amorphous InGaZnO4 (cooled at 3 K/ps), H atom (neighbours Zn at 1.81 Å (which has 4 O), Zn at 1.88 Å (4 O); nearest O at 2.45 and 2.47 Å) with the most spin in its sphere at interstitial H (charge 0; as H on metal; nearest metals Zn at 1.8 Å, Zn at 1.9 Å, In at 2.5 Å, Ga at 2.8 Å and Zn at 3.4 Å)
functional: r2SCAN
remark: a learned potential made the glass; the structure isn't a minimum in HSE06; this form is never the stable one in HSE06
net s spin on the atom (in its PAW sphere): 0.214 electrons